Q: What does DFT (r2SCAN) give for an O atom (bonded to 1 In, 1 Ga and 2 Zn; to 1 In, 1 Ga and 1 Zn without the defect; 2.96 Å from the defect) at an O vacancy (charge +2; the missing O was bonded to 1 In and 3 Zn; nearest metals Zn at 2.0 Å, Zn at 2.0 Å, In at 2.4 Å, Zn at 2.5 Å and Zn at 2.9 Å) in a-InGaZnO (In:Ga:Zn = 1:3:6) (remark: not checked against measurements; a learned potential made the glass; without the cell's charged background, about 0.2 eV higher per unit of positive charge; with the core hole its sign may differ)?
A: The initial-state ΔBE(O 1s) vs. the O mean in the defect-free film is 0.17 eV and the initial-state chemical shift of the O 1s XPS binding energy from the same atom's defect-free value is 0.44 eV.

Task: estimate the DFT (r2SCAN) result for an O atom (bonded to 3 Ga; 2.52 Å from the defect) at an O vacancy holding one H (charge -1; as H on metal; the missing O was bonded to 3 Ga; nearest metals Ga at 1.7 Å, Ga at 1.7 Å, Ga at 2.0 Å, Ga at 3.3 Å and Ga at 3.3 Å) in amorphous Ga2O3 (remark: not checked against measurements; a learned potential made the glass; metals trap two of the electrons; without the cell's charged background, about 0.2 eV higher per unit of positive charge; with the core hole its sign may differ).
Answer: initial-state ΔBE(O 1s) vs. the O mean in the defect-free film -0.82 eV and initial-state chemical shift of the O 1s XPS binding energy from the same atom's defect-free value -0.07 eV

Task: estimate the DFT (r2SCAN) result for an O atom (bonded to 3 In and 1 Ga; 2.88 Å from the defect) at interstitial H (charge -1; as a hydroxyl; nearest metals Ga at 2.5 Å, In at 2.6 Å, In at 2.7 Å, In at 3.0 Å and In at 3.2 Å) in amorphous In-Ga-Zn oxide (In:Ga:Zn = 2:3:1) (remark: not checked against measurements; a learned potential made the glass; it may ionize in a larger cell; metals trap two of the electrons, and in HSE06 such forms are almost never as stable as charge +1; without the cell's charged background, about 0.2 eV higher per unit of positive charge; with the core hole its sign may differ).
Answer: initial-state ΔBE(O 1s) vs. the O mean in the defect-free film 0.46 eV and initial-state chemical shift of the O 1s XPS binding energy from the same atom's defect-free value 0.06 eV

Q: What does DFT (r2SCAN) give for an O atom (bonded to 2 Ga; 3.01 Å from the defect) at interstitial H (charge -1; as H on metal; nearest metals Ga at 1.6 Å, Ga at 2.7 Å, Zn at 3.0 Å, Zn at 3.0 Å and Ga at 3.1 Å) in amorphous GaZnO_x (Ga/Zn = 2/1) (remark: not checked against measurements; a learned potential made the glass; usually not the lowest form at this charge; without the cell's charged background, about 0.2 eV higher per unit of positive charge; with the core hole its sign may differ)?
A: The initial-state ΔBE(O 1s) vs. the O mean in the defect-free film is -0.36 eV and the initial-state chemical shift of the O 1s XPS binding energy from the same atom's defect-free value is -0.06 eV.

Q: What does DFT (r2SCAN) give for an O atom (bonded to 2 In and 2 Zn; to 1 In and 3 Zn without the defect; 2.56 Å from the defect) at interstitial H (charge +1; as a hydroxyl; nearest metals Zn at 2.3 Å, Zn at 2.4 Å, Zn at 2.5 Å, In at 2.6 Å and Zn at 2.7 Å) in amorphous InZnO_x (In/Zn = 1/2) (remark: not checked against measurements; a learned potential made the glass; includes a lasting rearrangement of the glass; without the cell's charged background, about 0.2 eV higher per unit of positive charge; with the core hole its sign may differ)?
A: The initial-state ΔBE(O 1s) vs. the O mean in the defect-free film is 0.05 eV and the initial-state chemical shift of the O 1s XPS binding energy from the same atom's defect-free value is 0.09 eV.

Task: estimate the DFT (r2SCAN) result for an O atom (bonded to 4 Ga; 2.84 Å from the defect) at an O vacancy holding one H (charge +1; as H on metal; the missing O was bonded to 1 In and 2 Ga; nearest metals Ga at 1.9 Å, Ga at 1.9 Å, In at 2.4 Å, In at 3.4 Å and Ga at 3.5 Å) in amorphous In-Ga oxide (In:Ga = 1:1) (remark: not checked against measurements; a learned potential made the glass; without the cell's charged background, about 0.2 eV higher per unit of positive charge; with the core hole its sign may differ).
Answer: initial-state ΔBE(O 1s) vs. the O mean in the defect-free film 0.71 eV and initial-state chemical shift of the O 1s XPS binding energy from the same atom's defect-free value 0.15 eV

Q: What does DFT (r2SCAN) give for an O atom (bonded to 1 Ga and 3 Zn; 2.58 Å from the defect) at an O vacancy holding two H (charge 0; as two H on metals; the missing O was bonded to 4 Zn; nearest metals Zn at 2.0 Å, Zn at 2.1 Å, Zn at 2.4 Å, Zn at 2.8 Å and Zn at 2.9 Å) in amorphous GaZnO_x (Ga/Zn = 1/5) (remark: not checked against measurements; a learned potential made the glass; includes a lasting rearrangement of the glass; with the core hole its sign may differ)?
A: The initial-state ΔBE(O 1s) vs. the O mean in the defect-free film is 0.46 eV and the initial-state chemical shift of the O 1s XPS binding energy from the same atom's defect-free value is -0.18 eV.

Task: estimate the DFT (r2SCAN) result for an O atom (bonded to 1 In and 2 Ga; 3.22 Å from the defect) at an O vacancy holding one H (charge +1; as H on metal; the missing O was bonded to 4 In; nearest metals In at 2.0 Å, In at 2.2 Å, In at 2.2 Å, In at 2.3 Å and Ga at 3.3 Å) in a-InGaZnO (In:Ga:Zn = 3:2:1) (remark: not checked against measurements; a learned potential made the glass; without the cell's charged background, about 0.2 eV higher per unit of positive charge; with the core hole its sign may differ).
Answer: initial-state ΔBE(O 1s) vs. the O mean in the defect-free film 0.59 eV and initial-state chemical shift of the O 1s XPS binding energy from the same atom's defect-free value 0.09 eV